Si2H6 adsorbed on Ru(0001) precovered with 5.9 O per nm² (1.02 nm² cell) was studied in rev-vdW-DF2 (remark: an adsorbate has partly split; it may split as it lands), where its nearest surface Ru distance from adsorbate Si equals 2.35 Å, its nearest surface Ru distance from adsorbate H equals 1.70 Å, its max. Si-H bond length (adsorbate) equals 1.80 Å and its r(Si–Si) within the adsorbate equals 2.88 Å.

Within rev-vdW-DF2, SiCl<sub>2</sub> adsorbed at the Ru/Si-terminated (110) face of CsCl-type RuSi is found to have a nearest surface Ru distance from adsorbate Si of 2.42 Å, a shortest Si(adsorbate)–Si(surface) bond length of 2.91 Å and an internal Cl-Si bond length of the adsorbate of 2.09 Å.